Task: estimate the PET-OMAD-S (machine-learned potential) result for Zr2InN in P63/mmc (+2% biaxial strain in the (11-20) plane).
Answer: energy relative to the unstrained cell 9.661 meV/atom and mean in-plane stress, positive in tension 4.555 GPa

Q: What does rVV10 give for PtSnS2TeSe in C2/m (-1.2% uniaxial strain along [010])?
A: The energy relative to the unstrained cell is 0.873 meV/atom and the uniaxial stress, positive in tension is -1.007 GPa.

Q: What does HSE06 give for YSi2 in P6/mmm (+1.2% uniaxial strain along [1-100]) (remark: doubtful)?
A: The energy relative to the unstrained cell is -1.268 meV/atom.

Q: What does GFN1-xTB (tight binding) give for In5AlP4As2 in P3m1 (+0.8% biaxial strain in the (0001) plane)?
A: The energy relative to the unstrained cell is 1.188 meV/atom and the mean in-plane stress, positive in tension is 0.909 GPa.

Q: What does PBEsol give for InAsS in P21/m (+2.4% uniaxial strain along [100], other dimensions held)?
A: The energy relative to the unstrained cell is 2.876 meV/atom and the uniaxial stress, positive in tension is 1.713 GPa.

Task: estimate the PBEsol result for B2Al4P5As in P3m1 (+0.75% biaxial strain in the (0001) plane).
Answer: energy relative to the unstrained cell 1.160 meV/atom and mean in-plane stress, positive in tension 1.377 GPa

Task: estimate the optB88-vdW result for Mo2WSe2Te4 in P3m1 (+2% biaxial strain in the (0001) plane, other dimensions held).
Answer: energy relative to the unstrained cell 10.12 meV/atom and mean in-plane stress, positive in tension 3.024 GPa

Task: estimate the r²SCAN result for CaTi2O4-type Al2MgO4 (+0.75% uniaxial strain along [100]).
Answer: energy relative to the unstrained cell 0.724 meV/atom and uniaxial stress, positive in tension 3.604 GPa

Task: estimate the PET-OMat-S (machine-learned potential) result for CsErS2 in R-3m (-2.4% biaxial strain in the (0001) plane).
Answer: energy relative to the unstrained cell 9.769 meV/atom and mean in-plane stress, positive in tension -2.361 GPa

Task: estimate the PBEsol result for In5As3SO2 in Pmm2 (-0.8% uniaxial strain along [100]).
Answer: energy relative to the unstrained cell 0.381 meV/atom and uniaxial stress, positive in tension -0.586 GPa

Q: What does TM give for Al2MgSe4 in I-42m (+3% biaxial strain in the (001) plane, other dimensions held)?
A: The energy relative to the unstrained cell is 14.46 meV/atom and the mean in-plane stress, positive in tension is 2.952 GPa.

Q: What does SevenNet-l3i5 (machine-learned potential) give for ZrTl2F6 in P-3m1 (+2% biaxial strain in the (0001) plane)?
A: The energy relative to the unstrained cell is 1.745 meV/atom and the mean in-plane stress, positive in tension is 0.706 GPa.

Task: estimate the r²SCAN result for wurtzite InP in P63mc (-2.4% biaxial strain in the (11-20) plane, other dimensions held).
Answer: energy relative to the unstrained cell 15.74 meV/atom and mean in-plane stress, positive in tension -4.269 GPa

Q: What does PBEsol give for NbCuO3 in C2/m (-1.5% biaxial strain in the (100) plane)?
A: The energy relative to the unstrained cell is 1.576 meV/atom and the mean in-plane stress, positive in tension is -1.192 GPa.

Task: estimate the r2SCAN0 result for Ga3In2As2Sb3 in R3m (+1% biaxial strain in the (10-10) plane).
Answer: energy relative to the unstrained cell 2.548 meV/atom and mean in-plane stress, positive in tension 1.350 GPa

Task: estimate the PBEsol result for ZnMg4S3Se2 in R3m (+0.5% biaxial strain in the (0001) plane).
Answer: energy relative to the unstrained cell 0.369 meV/atom and mean in-plane stress, positive in tension 0.507 GPa